r2SCAN ΔSCF on r2SCAN+rVV10 geometries predicts that a Si atom (in a molecule with no bond to the surface; bonded to N and 3 C) of intact adsorbed trimethyl(pyrrolidino)silane on Ru(0001)-(1×1)-H with H in all fcc hollows (surface concentration Γ = 0.99 nm⁻²) (remark: not checked against measurements) has an initial-state part of the Si 2p3/2 shift (relative to Si bonded to N and 3 C in gaseous SiMe3(NC4H8), after adding the adsorbate-free surface's work function) of 0.68 eV.
r2SCAN ΔSCF on r2SCAN+rVV10 geometries predicts that a Si atom (bonded to 3 C and Cl) of intact adsorbed SiMe3Cl on bare Ta(110) (coverage 0.81 per nm²) (remark: not checked against measurements; at best metastable, as a reacted form is lower) has an initial-state part of the Si 2p3/2 shift (relative to Si bonded to 3 C and Cl in gaseous SiMe3Cl, after adding the adsorbate-free surface's work function) of 2.17 eV.
r2SCAN ΔSCF on r2SCAN+rVV10 geometries gives a surface Si atom (bonded to 3 N, and to Xe of the adsorbate; 0.4 Å below the adsorbate-free surface's top heavy atom) beside reacted XeF2 (split into Xe (on Si) and 2 × F (on Si)) on bare β-Si3N4(0001) (coverage 0.67 per nm²) (remark: its lab check passed, but had no case like this; the surface is metastable, as it has a lower form; other products may be lower) an initial-state contribution to the Si 2p3/2 core-level shift relative to the substrate peak of 0.62 eV.